First-principles data

According to DFT-HSE06, the (110) surface of BaVS3 [C2221] (5.7 Å film) has a theoretical Eg of 2.1 eV.
At the TM level, a neutral Zr vacancy (site 1 of 2) in Hf4Zr3C7 [R-3m] (42-atom cell) shows an electronic density of states near the Fermi level (within about 0.4 eV) of 0.278 states/eV per atom.
At the DFT-HSE06 level, the (010) surface plane of Ca6PdAu5 intermetallic [Cmmm] (7.5 Å thick layer) shows a theoretical Eg of 0.0 eV.
At the DFT-HSE06 level, Zr substituting for Sc in a sheet of ScInS3 (1 in 4) shows a theoretical widest band gap in the vicinity of the Fermi level of 2.381 eV and a theoretical E_gap (HOMO-LUMO) of 0.000 eV.
At the r2SCAN+rVV10 level, the V(P)^× defect (site 2 of 2) in Sc8P3S4 [C2/m] (30-atom simulation cell) shows an electronic density of states near the Fermi level (within about 0.4 eV) of 0.450 states/eV per atom.
At the DFT-r2SCAN level, Sc15Mo3N16F2 [P-1] (dopants close together) shows an electronic density of states near the Fermi level (within about 0.4 eV) of 0.279 states/eV per atom and a pair binding energy (negative = bound) of 0.659 eV.
According to DFT (LDA), GeSi7 [C2/m] has an electronic density of states near the Fermi level (within about 0.4 eV) of 0.459 states/eV per atom.
At the r2SCAN+SOC level, the (110) surface plane of LaZnAl intermetallic [Pnma] (7.9 Å thick layer) shows an electronic density of states near the Fermi level (within about 0.2 eV) of 0.688 states/eV per atom.
At the DFT-PBEsol level, Co substituting for Ni (next to 2 Ir and 10 Ni) in IrNi7 [Fm-3m] (1 in 28) shows an electronic density of states near the Fermi level (within about 0.4 eV) of 1.536 states/eV per atom, a spin polarisation near the Fermi level of -42.99 %, a total spin magnetic moment of the cell of 19.62 μB and a largest local magnetic moment (spin contribution) of 1.726 μB.
At the HISS level, Zr6AlO (zirconium aluminum oxide) [R-3] shows a theoretical Eg of 0.0 eV.
According to DFT (LDA), the (11-20) surface plane of Ti4AlSiN2 [P-6m2] (4.4 Å thick layer) has an electronic density of states near the Fermi level (within about 0.2 eV) of 0.769 states/eV per atom.
According to MS-PBEl, the Ga(Al) defect (site 4 of 5) in Pt3NiAl5 intermetallic [P3m1] (substituted fraction x = 1/20) (remark: doubtful: it includes the strain energy of another functional's geometry) has a substitutional energy of 0.5 eV.
According to DFT-r2SCAN, Ca2CrNbO6 (calcium chromium niobium oxide) [P2_1/c] (remark: not the ground state) has a largest local magnetic moment (spin contribution) of 2.507 μB.
According to HSE06+D3(BJ), a neutral S vacancy (site 4 of 4) in TaMoS4 [P1] (36-atom cell, from the pure elements) (remark: doubtful: it includes the strain energy of another functional's geometry) has a formation energy of 3.3 eV.
At the HSEsol level, the Pd(Cu) defect in CuGaTi2O6 (copper gallium titanium oxide) [R3] (substituted fraction x = 1/4) (remark: doubtful) shows a theoretical widest band gap in the vicinity of the Fermi level of 1.464 eV.
According to DFT-r2SCAN, the (110) surface of NbFe2In [Fm-3m] (8.6 Å film) has an avg. NN distance rNN of 2.609 Å, a slab thickness d between the centres of the outermost atoms of 7.488 Å and a closest atom–atom distance of 2.544 Å.